r2SCAN+rVV10 run on clean TiN(100) surface, inhibitor layer of butanethiol (bound by BuSH → C4H9S* + ½ H2), surface cell area 1.78 nm², 0.6 molecules nm⁻² finished: fractional surface coverage by the molecules' van der Waals spheres = 0.18, largest opening diameter = 11.0 angstrom, mean thickness of the molecular layer, from the surface to each molecule's top atom = 4.5 angstrom